Simulation summary

r²SCAN run on Ti12PdAl3 (space group P4/mmm, tetragonal) finished: field gradient Vzz (Pd) = -2.07 ×10²¹ V/m², field gradient's asymmetry (Pd) = 0.00, quadrupole coupling size (Pd) = 33.0 MHz, highest NQR line (Pd) = 9.89 MHz